DFT results

* InGaZnO4 in a low-density amorphous state at 5.24 g/cm³, Ga atom (with a share of the trapped electrons; neighbours O at 1.84, 1.87 and 1.99 Å; nearest metal Ga at 2.57 Å; 1.45 Å from the defect) at an O vacancy (charge 0; the missing O was bonded to 2 Ga and 1 Zn; nearest metals Ga at 1.4 Å, Ga at 1.6 Å, Zn at 2.2 Å, Ga at 3.3 Å and In at 3.3 Å): r²SCAN ΔSCF (remark: not checked against measurements; a learned potential made the glass) XPS chemical shift ΔE_b of the Ga 2p level relative to its mean in the defect-free film -0.23 eV